{"formula": "Ga3P2Sb", "sg": "Imm2", "xc": "PBE", "unit-cell parameter a [Å]": 4.057, "b lattice parameter [Å]": 12.16, "c [Å]": 5.733, "ρ_calc [g/cc]": 4.614, "avg. NN distance r_NN [Å]": 2.429}
{"formula": "CdHgZnS3", "sg": "P3m1", "case": "under biaxial strain of -3.6% in the (0001) plane", "xc": "SevenNet-0 (machine-learned potential)", "minimum optical phonon frequency ω_min at the Γ point (imaginary modes negative) [cm⁻¹]": 28.43}
{"formula": "MnWO4", "sg": "P2/c", "xc": "PBE+U", "net magnetization [μB per atom]": 0.00}
{"formula": "YGdO3", "sg": "P3m1", "case": "+2% strain along the [1-100] axis, no transverse cell relaxation", "xc": "PET-OMat-S+D3(BJ) (machine-learned potential)", "strain-induced change in total energy [meV per atom]": 3.939, "uniaxial stress σ (positive in tension) [GPa]": 4.506}
{"formula": "Zn7SSe6", "sg": "Imm2", "case": "+2.4% uniaxial strain along [100], other dimensions held", "xc": "PBEsol", "avg. NN distance r_NN [Å]": 2.421, "minimum first-shell distance around S [Å]": 2.343, "d_max from S to its first coordination shell [Å]": 2.391}
{"formula": "PdPtSi", "sg": "P-62m", "case": "on the lattice of PdNiSi", "xc": "LDA", "calculated E_g [eV]": 0.00}
{"formula": "fcc Ir", "sg": "Fm-3m", "experiment": "longitudinal speed of sound = 5.38 km/s (298 K), transverse speed of sound = 3050 m/s (fcc), Debye temperature = 425 K (A1)", "xc": "GFN1-xTB (tight binding)", "longitudinal wave velocity of the polycrystalline aggregate [km s⁻¹]": 4.139, "v_t (polycrystal) [km s⁻¹]": 2.288, "Debye temperature (elastic) [K]": 306.1}
{"formula": "WMoGeSi3", "sg": "Amm2", "xc": "r²SCAN", "electronic DOS in a window of about ±0.2 eV centered on the Fermi energy [states/eV per atom]": 0.075}